(001) monoclinic NaNd2IrO6 surface [P21/c], outermost layer NdO, subsurface NdO, from the bulk band edges | DFT (r2SCAN) (remark: 4f levels left out) | ionization energy 3.4 eV
orthorhombic K2LiAlP2 [Ibam], carbon dopant on a phosphorus site, in the growth regime where the defect forms most readily | r²SCAN with HSE06 band edges | formation energy with Fermi level at valence band top (charge +1) 2.07 eV | formation energy with Fermi level at valence band top (charge 0) 2.31 eV | formation energy with Fermi level at valence band top (charge -1) 3.42 eV
(001) orthorhombic CaIrO3 surface [Pnma], outermost layer 2 O, subsurface O | DFT (r2SCAN) | outer atoms move out from slab middle (O) -0.06 Å
tetragonal ordered GaSb0.5P0.5 [I-42d], antimony vacancy, in the growth regime where the defect forms most readily | r²SCAN with HSE06 band edges (remark: further charges may be stable) | formation energy with Fermi level at valence band top (charge +3) 2.24 eV | formation energy with Fermi level at valence band top (charge +2) 2.30 eV | formation energy with Fermi level at valence band top (charge +1) 2.20 eV | formation energy with Fermi level at valence band top (charge 0) 2.91 eV | formation energy with Fermi level at valence band top (charge -1) 3.53 eV | formation energy with Fermi level at valence band top (charge -2) 4.75 eV
β-Si3N4 [P63/m], Mg on Si's site next to Ti on Si's site | PBE0 (remark: some electrons of Mg_Si–Ti_Si(-3) may be the host's own) | transition level above valence band (-2/-3) 5.36 eV
(001) triclinic C13H10CdFNO5 surface [P-1], outermost layer H, subsurface CHF, 2 C and 2 C, from the bulk band edges | r²SCAN+rVV10 | ionization energy 6.2 eV
alpha-MoSi2, interstitial silicon diffusion, path: the easiest | r²SCAN on a learned potential's paths | migration barrier 0.36 eV
(100) pyrite-type MgTe2 surface, outermost layer Te, subsurface Mg | r²SCAN+rVV10 | tensile surface stress averaged over directions 0.8 N/m
(100) orthorhombic Gd2Ir3Al9 surface [Cmcm], outermost layer GdIrAl2, subsurface Al | DFT (r2SCAN) | outer atoms move out from slab middle (Gd) 0.10 Å | outer atoms move out from slab middle (Al) 0.02 Å | outer atoms move out from slab middle (Ir) -0.16 Å
(100) orthorhombic NaGaH4 surface [Cmcm], outermost layer H, subsurface NaGaH2 | DFT (r2SCAN) | outer atoms move out from slab middle (H) -0.04 Å
trigonal TlPt2Se3 [P-3m1], selenium vacancy, in the growth regime where the defect forms most readily | r²SCAN with HSE06 band edges (remark: further charges may be stable) | formation energy with Fermi level at valence band top (charge +1) 1.88 eV | formation energy with Fermi level at valence band top (charge 0) 1.74 eV | formation energy with Fermi level at valence band top (charge -1) 2.45 eV
monoclinic MgV6O15 [Cm] | DFT (r2SCAN) | magnetic moment 0.1 μB per atom
(111) half-Heusler VFeSb surface, outermost layer V, subsurface Fe | DFT (r2SCAN) | work function 4.0 eV
(001) monoclinic Hg2SnS2Br2 surface [P21/c], outermost layer 2 Br (out of HgBr2), subsurface Sn, S and Sn, from the bulk band edges | hybrid DFT (HSE06) | electron affinity 3.7 eV
Rb2CrO4 [Pnma], (100) surface, ending in Rb over 2 O, O, Cr and O, from the bulk band edges | DFT (r2SCAN) | ionization energy 6.5 eV
(100) orthorhombic ordered MgTe0.75S0.25 surface [Pmn21], outermost layer Mg, subsurface 2 Te, from the bulk band edges | hybrid DFT (HSE06) | ionization energy 6.5 eV
Y2Ti2O7 [C2/m], (010) surface, ending in Y over 2 O | DFT (r2SCAN) | filled surface states above valence top 0.25 eV | tensile surface stress averaged over directions -0.1 N/m
(001) monoclinic SrMg9Ga3 surface [C2/m], outermost layer 2 Mg, subsurface 2 Mg and MgGa and, on the other side, outermost layer SrGa2, subsurface 2 Mg | DFT (r2SCAN) | mean surface energy 0.84 J/m² | mean tensile surface stress averaged over directions 0.9 N/m
Al4TiO8 [C2/m], V on Ti's site | r²SCAN with HSE06 band edges | unpaired electrons (charge +1) 0.00 | unpaired electrons (charge 0) 1 | unpaired electrons (charge -1) 2
tetragonal Sr2Pd3CuSn4 [P-4m2] | DFT (r2SCAN) | volume 23 Å³ per atom
α-GaN, defect pair of an indium dopant on a gallium site and interstitial gallium | hybrid DFT (HSE06) | binding energy (positive if they attract) (Fermi level at the valence band's top) 0.18 eV | binding energy (positive if they attract) (Fermi level at mid-gap) 0.18 eV | binding energy (positive if they attract) (between neutral defects) 0.16 eV
monoclinic YO(OH) [P21/m], (100) face, outermost layer H, subsurface 2 O, from the bulk band edges | DFT (r2SCAN) | ionization energy 5.3 eV
NiMoO4 [Cmcm], (010) surface, ending in 2 O over Mo | r²SCAN+U | moment within spheres of topmost atoms (Ni) 1.68 μB
CaSnO3 [Pnma], neutral Sn vacancy, Sn-rich | DFT (r2SCAN) | change of net moment 0.0 μB